DFT results

| Formula | System | Functional | Remark | Result |
|---|---|---|---|---|
| silanol-terminated SiO<sub>2</sub> (α-cristobalite, (101) face) with 4.9 single ≡Si–OH sites per nm² | C atom (in C5H5MgO3; bonded to H and 2 C; C-C 1.34 to 1.49 Å) of the adsorbed product of the step O-Mg(C5H5)* + O3 → O-Mg(C5H5O3)* (earlier: MgCp2 binds at O-H and loses Cp as CpH), at a coverage of 0.61/nm² | PBEsol ΔSCF on r²SCAN+rVV10 geometries | not checked against measurements; the product may have lower forms | ΔE<sub>B</sub>(C 1s) relative to C bound to H, 2 C and Mg in the free Mg(C5H5)2 molecule -1.37 eV |
| fluorinated m-HfO<sub>2</sub>(-111) at a coverage of 18.3 F atoms nm⁻² | C atom (bonded to H, 2 C and Hf; one of 5 alike) of intact adsorbed HfCp(NMe2)3, at a coverage of 0.76/nm² | HSE06 ΔSCF on r²SCAN+rVV10 geometries | not checked against measurements; the surface is metastable, as it has a lower form; a bond of the surface opens | C 1s ΔBE relative to C bound to H, 2 C and Hf in gaseous CpHf[N(CH3)2]3 1.35 eV |
| clean Ir(111) | C atom (in CO; bonded to O, and to Ir of the surface) of reacted Co(CO)3(NO) (split into C2CoNO3 (on Ir) and CO (on Ir)), at a coverage of 0.98/nm² | PBEsol ΔSCF on r²SCAN+rVV10 geometries | not checked against measurements; other products may be lower | C 1s CLS with the bare substrate's work function added, vs. gaseous Co(CO)<sub>3</sub>(NO) (C site bonded to O and Co) -2.04 eV |
| (0001)-oriented β-Si<sub>3</sub>N<sub>4</sub> with surface concentrations of 6.0 × 10¹⁴ NH<sub>2</sub>/cm² and 6.0 × 10¹⁴ NH/cm² | C atom (in a molecule with no bond to the surface; bonded to 3 H and Hf) of intact adsorbed Hf(MeCp)2Me(OMe), at a coverage of 0.67/nm² | PBEsol ΔSCF on r²SCAN+rVV10 geometries | not checked against measurements | core-level C 1s binding-energy shift (relative to C bonded to 3 H and Hf in gaseous Hf(MeCp)2Me(OMe)) -0.95 eV |